Calculated properties

Ir₂PtNiSi₄ (iridium platinum nickel silicide) (Pm, monoclinic) by RPBE -> density of states within about 0.2 eV of the Fermi level 0.241 states/eV per atom